Simulation summary

alpha-quartz SiO2, vacancy–Zr defect pair (VO–ZrSi), charge +1, spin 1/2, about C1 symmetry, nucleus: O with 2 Si at 1.58 to 1.64 Å, 1.58 Å from the atom with the most spin; r2SCAN on HSE06 geometries (remark: this charge is never the stable one; in a test radical the isotropic part was over 25% off the all-electron value); ¹⁷O hyperfine coupling (A_xx + A_yy + A_zz)/3: -40.5 MHz; uniaxial hyperfine constant b of the oxygen-17 nucleus (A∥ = a + 2b): -12.4 MHz